{"compound": "Ca1 O5 Ti1 V1", "space_group": "#31", "method": "DFT (r2SCAN)", "cell volume per atom [Å^3/atom]": 12.6}